{"formula": "SrSn3Te4", "sg": "R-3m", "case": "temperature: 300", "xc": "Boltzmann equation in r²SCAN+rVV10", "orientation-averaged phonon thermal conductivity at 300 K from r²SCAN Boltzmann transport calculations [W/(m·K)]": 0.99, "smallest principal value of the lattice thermal conductivity tensor at 300 K from the Boltzmann transport equation with r²SCAN [W/(m·K)]": 0.86, "κ_L anisotropy (max/min) at 300 K from the r²SCAN phonon BTE": 1.21, "mean phonon Γ/ω at 300 K (r2SCAN BTE) [%]": 6.08, "wave-like tunneling fraction of the lattice thermal conductivity at 300 K from the Boltzmann transport equation with r2SCAN [%]": 35.70}
{"formula": "BeCaO2", "sg": "P2_12_12_1, no. 19", "case": "temperature: 300", "xc": "Boltzmann equation in r²SCAN", "orientation-averaged phonon thermal conductivity at 300 K from r²SCAN Boltzmann transport calculations [W/(m·K)]": 5.02, "smallest principal value of the lattice thermal conductivity tensor at 300 K from the Boltzmann transport equation with r²SCAN [W/(m·K)]": 4.84, "κ_L anisotropy (max/min) at 300 K from the r²SCAN phonon BTE": 1.11, "mode-averaged phonon linewidth normalized by frequency at 300 K with the r2SCAN meta-GGA [%]": 2.5, "wave-like tunneling fraction of the lattice thermal conductivity at 300 K calculated with r2SCAN [%]": 12.81}
{"formula": "InSnTe3", "sg": "R-3, no. 148", "case": "temperature: 300", "xc": "Boltzmann equation in r²SCAN+rVV10", "orientation-averaged phonon thermal conductivity at 300 K from r²SCAN Boltzmann transport calculations [W/(m·K)]": 1.37, "smallest principal value of the lattice thermal conductivity tensor at 300 K from the Boltzmann transport equation with r²SCAN [W/(m·K)]": 0.72, "κ_L anisotropy (max/min) at 300 K from the r²SCAN phonon BTE": 2.34, "mean phonon Γ/ω at 300 K (r2SCAN BTE) [%]": 3.81, "wave-like tunneling fraction of the lattice thermal conductivity at 300 K from the Boltzmann transport equation with r2SCAN [%]": 6.24}
{"formula": "AgInSe3Zn", "sg": "I-42d, no. 122", "case": "temperature: 300", "xc": "Boltzmann equation in r²SCAN+rVV10", "orientation-averaged phonon thermal conductivity at 300 K from r²SCAN Boltzmann transport calculations [W/(m·K)]": 1.03, "smallest principal value of the lattice thermal conductivity tensor at 300 K from the Boltzmann transport equation with r²SCAN [W/(m·K)]": 0.94, "κ_L anisotropy (max/min) at 300 K from the r²SCAN phonon BTE": 1.13, "mean relative phonon linewidth at 300 K (dispersion-corrected r2SCAN) [%]": 3.9, "wave-like tunneling fraction of the lattice thermal conductivity at 300 K from r2SCAN with van der Waals corrections [%]": 17.76}
{"formula": "MgCdTe2", "sg": "I-42d", "case": "temperature: 300", "xc": "Boltzmann equation in r²SCAN+rVV10", "orientation-averaged phonon thermal conductivity at 300 K from r²SCAN Boltzmann transport calculations [W/(m·K)]": 4.53, "smallest principal value of the lattice thermal conductivity tensor at 300 K from the Boltzmann transport equation with r²SCAN [W/(m·K)]": 4.53, "κ_L anisotropy (max/min) at 300 K from the r²SCAN phonon BTE": 1.00, "mean relative phonon linewidth at 300 K (dispersion-corrected r2SCAN) [%]": 1.4}
{"formula": "Ag2CdS3SeSn", "sg": "Pc, no. 7", "case": "temperature: 300", "xc": "Boltzmann equation in r²SCAN+rVV10", "orientation-averaged phonon thermal conductivity at 300 K from r²SCAN Boltzmann transport calculations [W/(m·K)]": 0.46, "smallest principal value of the lattice thermal conductivity tensor at 300 K from the Boltzmann transport equation with r²SCAN [W/(m·K)]": 0.44, "κ_L anisotropy (max/min) at 300 K from the r²SCAN phonon BTE": 1.12, "mean relative phonon linewidth at 300 K (dispersion-corrected r2SCAN) [%]": 5.6, "wave-like tunneling fraction of the lattice thermal conductivity at 300 K from r2SCAN with van der Waals corrections [%]": 27.72}
{"formula": "Zn5Te4S", "sg": "I-4", "case": "temperature: 300", "xc": "Boltzmann equation in r²SCAN", "orientation-averaged phonon thermal conductivity at 300 K from r²SCAN Boltzmann transport calculations [W/(m·K)]": 9.87, "smallest principal value of the lattice thermal conductivity tensor at 300 K from the Boltzmann transport equation with r²SCAN [W/(m·K)]": 9.40, "κ_L anisotropy (max/min) at 300 K from the r²SCAN phonon BTE": 1.08, "mean phonon Γ/ω at 300 K (r2SCAN BTE) [%]": 1.16, "wave-like tunneling fraction of the lattice thermal conductivity at 300 K from the Boltzmann transport equation with r2SCAN [%]": 0.86}
{"formula": "ScInS3", "sg": "I41/amd", "case": "temperature: 300", "xc": "Boltzmann equation in r²SCAN", "orientation-averaged phonon thermal conductivity at 300 K from r²SCAN Boltzmann transport calculations [W/(m·K)]": 3.68, "smallest principal value of the lattice thermal conductivity tensor at 300 K from the Boltzmann transport equation with r²SCAN [W/(m·K)]": 3.31, "κ_L anisotropy (max/min) at 300 K from the r²SCAN phonon BTE": 1.17, "mean phonon Γ/ω at 300 K (r2SCAN BTE) [%]": 1.91, "wave-like tunneling fraction of the lattice thermal conductivity at 300 K from the Boltzmann transport equation with r2SCAN [%]": 8.37}
{"formula": "BeSe4Zn3", "sg": "I-42m, no. 121", "case": "temperature: 300, grain: 20", "xc": "Boltzmann equation in r²SCAN", "orientation-averaged phonon thermal conductivity at 300 K from r²SCAN Boltzmann transport calculations [W/(m·K)]": 15.14, "smallest principal value of the lattice thermal conductivity tensor at 300 K from the Boltzmann transport equation with r²SCAN [W/(m·K)]": 14.60, "κ_L anisotropy (max/min) at 300 K from the r²SCAN phonon BTE": 1.06, "mean phonon Γ/ω at 300 K (r2SCAN BTE) [%]": 0.67, "wave-like tunneling fraction of the lattice thermal conductivity at 300 K from the Boltzmann transport equation with r2SCAN [%]": 0.71, "r2SCAN orientationally averaged lattice thermal conductivity κ_lat for 20 nm grains at 300 K [W/(m·K)]": 2.96}
{"formula": "hafnium germanate", "sg": "I4_1/amd, no. 141", "case": "temperature: 300", "xc": "Boltzmann equation in r²SCAN", "orientation-averaged phonon thermal conductivity at 300 K from r²SCAN Boltzmann transport calculations [W/(m·K)]": 12.97, "r2SCAN phonon thermal conductivity κ_ph in the direction of poorest heat conduction at 300 K [W/(m·K)]": 12.3, "κ_L anisotropy (max/min) at 300 K from the r²SCAN phonon BTE": 1.17, "mean phonon Γ/ω at 300 K (r2SCAN BTE) [%]": 1.40, "wave-like tunneling fraction of the lattice thermal conductivity at 300 K from the Boltzmann transport equation with r2SCAN [%]": 3.00}
{"formula": "GeO20Sn8Ti", "sg": "Cmm2, no. 35", "case": "temperature: 300", "xc": "Boltzmann equation in r²SCAN", "orientation-averaged phonon thermal conductivity at 300 K from r²SCAN Boltzmann transport calculations [W/(m·K)]": 18.01, "r2SCAN phonon thermal conductivity κ_ph in the direction of poorest heat conduction at 300 K [W/(m·K)]": 15.8, "κ_L anisotropy (max/min) at 300 K from the r²SCAN phonon BTE": 1.31, "mean phonon Γ/ω at 300 K (r2SCAN BTE) [%]": 1.20, "wave-like tunneling fraction of the lattice thermal conductivity at 300 K from the Boltzmann transport equation with r2SCAN [%]": 4.37}
{"formula": "Ge8SSe7", "sg": "P-1, no. 2", "xc": "Boltzmann equation in r²SCAN+D4", "orientation-averaged phonon thermal conductivity at 300 K from r²SCAN Boltzmann transport calculations [W/(m·K)]": 3.90, "mean relative phonon linewidth at 300 K (dispersion-corrected r2SCAN) [%]": 0.9, "smallest principal value of the lattice thermal conductivity tensor at 300 K from the Boltzmann transport equation with r²SCAN [W/(m·K)]": 1.52, "r2SCAN+rVV10 anisotropy ratio (max/min) of the lattice thermal conductivity at 300 K": 4.6}
{"formula": "CuBe2GaTe4", "sg": "I-4", "case": "temperature: 300", "xc": "Boltzmann equation in r²SCAN", "orientation-averaged phonon thermal conductivity at 300 K from r²SCAN Boltzmann transport calculations [W/(m·K)]": 17.83, "r2SCAN phonon thermal conductivity κ_ph in the direction of poorest heat conduction at 300 K [W/(m·K)]": 16.74, "lattice thermal conductivity anisotropy κ_max/κ_min at 300 K (r2SCAN)": 1.1, "mode-averaged phonon linewidth normalized by frequency at 300 K with the r2SCAN meta-GGA [%]": 0.7, "wave-like tunneling fraction of the lattice thermal conductivity at 300 K from the Boltzmann transport equation with r2SCAN [%]": 0.30}
{"formula": "Al2GeN4Zn", "sg": "Pmn2_1, no. 31", "case": "temperature: 300", "xc": "Boltzmann equation in r²SCAN", "orientation-averaged phonon thermal conductivity at 300 K from r²SCAN Boltzmann transport calculations [W/(m·K)]": 70.69, "smallest principal value of the lattice thermal conductivity tensor at 300 K from the Boltzmann transport equation with r²SCAN [W/(m·K)]": 62.17, "κ_L anisotropy (max/min) at 300 K from the r²SCAN phonon BTE": 1.21, "mean phonon Γ/ω at 300 K (r2SCAN BTE) [%]": 0.44, "wave-like tunneling fraction of the lattice thermal conductivity at 300 K from the Boltzmann transport equation with r2SCAN [%]": 0.22}
{"formula": "SrZn2O3", "sg": "Pmn21", "case": "temperature: 300", "xc": "Boltzmann equation in r²SCAN", "orientation-averaged phonon thermal conductivity at 300 K from r²SCAN Boltzmann transport calculations [W/(m·K)]": 6.26, "r2SCAN phonon thermal conductivity κ_ph in the direction of poorest heat conduction at 300 K [W/(m·K)]": 5.40, "κ_L anisotropy (max/min) at 300 K from the r²SCAN phonon BTE": 1.44, "mean phonon Γ/ω at 300 K (r2SCAN BTE) [%]": 2.80, "wave-like tunneling fraction of the lattice thermal conductivity at 300 K from the Boltzmann transport equation with r2SCAN [%]": 4.34}
{"formula": "dolomite CaMg(CO3)2", "sg": "R-3", "case": "temperature: 300", "xc": "Boltzmann equation in r²SCAN", "orientation-averaged phonon thermal conductivity at 300 K from r²SCAN Boltzmann transport calculations [W/(m·K)]": 7.14, "smallest principal value of the lattice thermal conductivity tensor at 300 K from the Boltzmann transport equation with r²SCAN [W/(m·K)]": 6.26, "κ_L anisotropy (max/min) at 300 K from the r²SCAN phonon BTE": 1.21, "mode-averaged phonon linewidth normalized by frequency at 300 K with the r2SCAN meta-GGA [%]": 1.8, "wave-like tunneling fraction of the lattice thermal conductivity at 300 K calculated with r2SCAN [%]": 5.10, "observed": "thermal conductivity 5.51 W/(m K) (dolomite, average over directions)"}
{"formula": "MgFe2PdO6", "sg": "R3", "case": "temperature: 300", "xc": "Boltzmann equation in r²SCAN", "remark": "without scattering by spins", "orientation-averaged phonon thermal conductivity at 300 K from r²SCAN Boltzmann transport calculations [W/(m·K)]": 10.83, "smallest principal value of the lattice thermal conductivity tensor at 300 K from the Boltzmann transport equation with r²SCAN [W/(m·K)]": 10.44, "κ_L anisotropy (max/min) at 300 K from the r²SCAN phonon BTE": 1.06}
{"formula": "CuInMg2Se4", "sg": "I-42m, no. 121", "case": "temperature: 300", "xc": "Boltzmann equation in r²SCAN+rVV10", "orientation-averaged phonon thermal conductivity at 300 K from r²SCAN Boltzmann transport calculations [W/(m·K)]": 6.58, "smallest principal value of the lattice thermal conductivity tensor at 300 K from the Boltzmann transport equation with r²SCAN [W/(m·K)]": 5.74, "κ_L anisotropy (max/min) at 300 K from the r²SCAN phonon BTE": 1.22, "mean phonon Γ/ω at 300 K (r2SCAN BTE) [%]": 1.37, "wave-like tunneling fraction of the lattice thermal conductivity at 300 K from the Boltzmann transport equation with r2SCAN [%]": 1.75}
{"formula": "Mg2N2Sr", "sg": "P-3m1, no. 164", "case": "temperature: 300", "xc": "Boltzmann equation in r²SCAN", "orientation-averaged phonon thermal conductivity at 300 K from r²SCAN Boltzmann transport calculations [W/(m·K)]": 10.72, "r2SCAN phonon thermal conductivity κ_ph in the direction of poorest heat conduction at 300 K [W/(m·K)]": 8.00, "κ_L anisotropy (max/min) at 300 K from the r²SCAN phonon BTE": 1.51, "mean phonon Γ/ω at 300 K (r2SCAN BTE) [%]": 1.64, "wave-like tunneling fraction of the lattice thermal conductivity at 300 K from the Boltzmann transport equation with r2SCAN [%]": 1.79}
{"formula": "Cd4HgTe5", "sg": "I-4, no. 82", "case": "temperature: 300", "xc": "Boltzmann equation in r²SCAN+rVV10", "orientation-averaged phonon thermal conductivity at 300 K from r²SCAN Boltzmann transport calculations [W/(m·K)]": 1.41, "smallest principal value of the lattice thermal conductivity tensor at 300 K from the Boltzmann transport equation with r²SCAN [W/(m·K)]": 1.31, "κ_L anisotropy (max/min) at 300 K from the r²SCAN phonon BTE": 1.10, "mean relative phonon linewidth at 300 K (dispersion-corrected r2SCAN) [%]": 3.9, "wave-like tunneling fraction of the lattice thermal conductivity at 300 K from r2SCAN with van der Waals corrections [%]": 8.08}
{"formula": "CuIn5S4Se4", "sg": "C2, no. 5", "case": "temperature: 300", "xc": "Boltzmann equation in r²SCAN", "orientation-averaged phonon thermal conductivity at 300 K from r²SCAN Boltzmann transport calculations [W/(m·K)]": 4.01, "smallest principal value of the lattice thermal conductivity tensor at 300 K from the Boltzmann transport equation with r²SCAN [W/(m·K)]": 3.59, "κ_L anisotropy (max/min) at 300 K from the r²SCAN phonon BTE": 1.30, "mean phonon Γ/ω at 300 K (r2SCAN BTE) [%]": 1.34, "wave-like tunneling fraction of the lattice thermal conductivity at 300 K from the Boltzmann transport equation with r2SCAN [%]": 2.12}
{"formula": "Ga2GeO5", "sg": "P-1, no. 2", "case": "temperature: 300", "xc": "Boltzmann equation in r²SCAN", "orientation-averaged phonon thermal conductivity at 300 K from r²SCAN Boltzmann transport calculations [W/(m·K)]": 9.63, "r2SCAN phonon thermal conductivity κ_ph in the direction of poorest heat conduction at 300 K [W/(m·K)]": 7.92, "lattice thermal conductivity anisotropy κ_max/κ_min at 300 K (r2SCAN)": 1.45, "mode-averaged phonon linewidth normalized by frequency at 300 K with the r2SCAN meta-GGA [%]": 1.7, "wave-like tunneling fraction of the lattice thermal conductivity at 300 K from the Boltzmann transport equation with r2SCAN [%]": 6.38}
{"formula": "K12Rb2Se7", "sg": "R-3, no. 148", "case": "temperature: 300", "xc": "Boltzmann equation in r²SCAN", "orientation-averaged phonon thermal conductivity at 300 K from r²SCAN Boltzmann transport calculations [W/(m·K)]": 1.56, "r2SCAN phonon thermal conductivity κ_ph in the direction of poorest heat conduction at 300 K [W/(m·K)]": 1.56, "κ_L anisotropy (max/min) at 300 K from the r²SCAN phonon BTE": 1.01, "mean phonon Γ/ω at 300 K (r2SCAN BTE) [%]": 2.75}
{"formula": "Cu2Se3SiTeZn", "sg": "P1, no. 1", "case": "temperature: 300, grain: 20", "xc": "Boltzmann equation in r²SCAN", "orientation-averaged phonon thermal conductivity at 300 K from r²SCAN Boltzmann transport calculations [W/(m·K)]": 4.58, "smallest principal value of the lattice thermal conductivity tensor at 300 K from the Boltzmann transport equation with r²SCAN [W/(m·K)]": 4.37, "κ_L anisotropy (max/min) at 300 K from the r²SCAN phonon BTE": 1.07, "mean phonon Γ/ω at 300 K (r2SCAN BTE) [%]": 2.34, "wave-like tunneling fraction of the lattice thermal conductivity at 300 K from the Boltzmann transport equation with r2SCAN [%]": 2.33, "r2SCAN orientationally averaged lattice thermal conductivity κ_lat for 20 nm grains at 300 K [W/(m·K)]": 1.18}
{"formula": "Be2MgSe3", "sg": "Cmc2_1, no. 36", "case": "temperature: 300", "xc": "Boltzmann equation in r²SCAN+rVV10", "orientation-averaged phonon thermal conductivity at 300 K from r²SCAN Boltzmann transport calculations [W/(m·K)]": 19.65, "smallest principal value of the lattice thermal conductivity tensor at 300 K from the Boltzmann transport equation with r²SCAN [W/(m·K)]": 18.11, "κ_L anisotropy (max/min) at 300 K from the r²SCAN phonon BTE": 1.14, "mean phonon Γ/ω at 300 K (r2SCAN BTE) [%]": 0.56, "wave-like tunneling fraction of the lattice thermal conductivity at 300 K from the Boltzmann transport equation with r2SCAN [%]": 0.64}
{"formula": "Ca3PbSe4", "sg": "R-3m, no. 166", "case": "temperature: 300", "xc": "Boltzmann equation in r²SCAN", "orientation-averaged phonon thermal conductivity at 300 K from r²SCAN Boltzmann transport calculations [W/(m·K)]": 2.22, "r2SCAN phonon thermal conductivity κ_ph in the direction of poorest heat conduction at 300 K [W/(m·K)]": 1.71, "κ_L anisotropy (max/min) at 300 K from the r²SCAN phonon BTE": 1.45, "mean phonon Γ/ω at 300 K (r2SCAN BTE) [%]": 2.14, "wave-like tunneling fraction of the lattice thermal conductivity at 300 K from the Boltzmann transport equation with r2SCAN [%]": 9.74}
{"formula": "Ga5As3Te3", "sg": "Cm", "case": "temperature: 300", "xc": "Boltzmann equation in r²SCAN+rVV10", "orientation-averaged phonon thermal conductivity at 300 K from r²SCAN Boltzmann transport calculations [W/(m·K)]": 8.06, "smallest principal value of the lattice thermal conductivity tensor at 300 K from the Boltzmann transport equation with r²SCAN [W/(m·K)]": 7.31, "κ_L anisotropy (max/min) at 300 K from the r²SCAN phonon BTE": 1.20, "mean relative phonon linewidth at 300 K (dispersion-corrected r2SCAN) [%]": 0.7, "wave-like tunneling fraction of the lattice thermal conductivity at 300 K from r2SCAN with van der Waals corrections [%]": 0.87}
{"formula": "Al2GaN3", "sg": "Cmc2_1, no. 36", "case": "temperature: 300", "xc": "Boltzmann equation in r²SCAN", "orientation-averaged phonon thermal conductivity at 300 K from r²SCAN Boltzmann transport calculations [W/(m·K)]": 111.78, "r2SCAN phonon thermal conductivity κ_ph in the direction of poorest heat conduction at 300 K [W/(m·K)]": 103.86, "lattice thermal conductivity anisotropy κ_max/κ_min at 300 K (r2SCAN)": 1.14, "mode-averaged phonon linewidth normalized by frequency at 300 K with the r2SCAN meta-GGA [%]": 0.3, "wave-like tunneling fraction of the lattice thermal conductivity at 300 K from the Boltzmann transport equation with r2SCAN [%]": 0.17}
{"formula": "As7In8Sb", "sg": "F-43m, no. 216", "case": "temperature: 300, grain: 2", "xc": "Boltzmann equation in r²SCAN", "remark": "without scattering by electrons", "orientation-averaged phonon thermal conductivity at 300 K from r²SCAN Boltzmann transport calculations [W/(m·K)]": 16.34, "smallest principal value of the lattice thermal conductivity tensor at 300 K from the Boltzmann transport equation with r²SCAN [W/(m·K)]": 16.34, "κ_L anisotropy (max/min) at 300 K from the r²SCAN phonon BTE": 1.00}
{"formula": "BaMgTe2", "sg": "Pnma", "case": "temperature: 300", "xc": "Boltzmann equation in r²SCAN+rVV10", "orientation-averaged phonon thermal conductivity at 300 K from r²SCAN Boltzmann transport calculations [W/(m·K)]": 1.41, "κ_lat along the lowest-conductivity axis (T = 300 K, r2SCAN+rVV10) [W/(m·K)]": 1.12, "r2SCAN+rVV10 anisotropy ratio (max/min) of the lattice thermal conductivity at 300 K": 1.69, "mean relative phonon linewidth at 300 K (dispersion-corrected r2SCAN) [%]": 1.9, "wave-like tunneling fraction of the lattice thermal conductivity at 300 K from the Boltzmann transport equation with r2SCAN [%]": 8.00}
{"formula": "SSc2Si", "sg": "R-3m, no. 166", "case": "temperature: 300, grain: 20", "xc": "Boltzmann equation in r²SCAN", "remark": "without scattering by electrons; metallic, and in good metals electrons carry most of the heat; the lattice part leaves out scattering by electrons, so may be too high", "orientation-averaged phonon thermal conductivity at 300 K from r²SCAN Boltzmann transport calculations [W/(m·K)]": 15.81, "smallest principal value of the lattice thermal conductivity tensor at 300 K from the Boltzmann transport equation with r²SCAN [W/(m·K)]": 15.62, "κ_L anisotropy (max/min) at 300 K from the r²SCAN phonon BTE": 1.04, "r2SCAN orientationally averaged lattice thermal conductivity κ_lat for 20 nm grains at 300 K [W/(m·K)]": 7.03}
{"formula": "AgInMg2Se4", "sg": "Pmn2_1, no. 31", "case": "temperature: 300", "xc": "Boltzmann equation in r²SCAN", "orientation-averaged phonon thermal conductivity at 300 K from r²SCAN Boltzmann transport calculations [W/(m·K)]": 1.95, "smallest principal value of the lattice thermal conductivity tensor at 300 K from the Boltzmann transport equation with r²SCAN [W/(m·K)]": 1.69, "κ_L anisotropy (max/min) at 300 K from the r²SCAN phonon BTE": 1.27, "mode-averaged phonon linewidth normalized by frequency at 300 K with the r2SCAN meta-GGA [%]": 2.0, "wave-like tunneling fraction of the lattice thermal conductivity at 300 K calculated with r2SCAN [%]": 5.19}